Hf5Zn (P4/mmm)
functional: LDA
remark: doubtful: it includes the strain energy of another functional's geometry
formation energy per atom: 0.0 eV atom⁻¹

Cu2BiSbS2F4 (Amm2)
functional: PBEsol
m_e*: 0.44 m0

AuSbTe (C2/m)
functional: PBEsol
N(E) within ~0.2 eV of E_F: 0.297 states/eV per atom

AgAu7CuSn2 (Cm), -1.5% uniaxial strain along [100]
functional: r²SCAN
N(E) within ~0.4 eV of E_F: 0.302 states/eV per atom
E(ε) − E(0): 0.411 meV/atom
uniaxial tensile stress (negative in compression): -0.508 GPa

NbMo4Co (F-43m)
functional: r²SCAN
remark: not the ground state; doubtful
volume per atom: 16 A^3/atom

NbCoCu4 (F-43m)
functional: MS1
remark: doubtful: a missing or small moment may come from starting with too little spin, or none
N(E) within ~0.2 eV of E_F: 0.404 states/eV per atom

Ruddlesden-Popper Sr2TiO4 (I4/mmm), shear strain of +1.5% between the [110] and [001] directions
functional: r²SCAN
E(ε) − E(0): 0.700 meV/atom
shear stress: 1.090 GPa

ZrPt2Se6 (C2/m), under biaxial strain of -2.4% in the (001) plane
functional: GW (G0W0 from HSE06)
theoretical E_g^dir: 1.295 eV

Mg3NiO4 (Cmmm)
functional: HSE06
remark: doubtful
m_e*: 1.76 m0

ordered Ga0.5Al2.5BN4 (P3m1)
functional: PET-OMat-S (machine-learned potential)
volume per atom: 10 A^3/atom

ZnHg2SSe2 (P3m1), at 6 GPa
functional: LDA
theoretical E_g: 0.0 eV

CsRbPdSi2 (P3m1)
functional: LDA
wavenumber of the lowest-lying optical phonon at the Brillouin zone centre (negative if imaginary): 19.27 cm⁻¹

In2Sn2O5 (P-3m1)
functional: r2SCAN+rVV10
volume per atom: 14 A^3/atom

CdPbHg4Se2Te4 (C2)
functional: r2SCAN+rVV10
m_e*: 0.61 m0

Ti4Al3 (P6/mmm)
functional: SevenNet-0 (machine-learned potential)
K_0: 111 GPa

Sc2W2BC2 (P1)
functional: SevenNet-0 (machine-learned potential)
volume per atom: 14 A^3/atom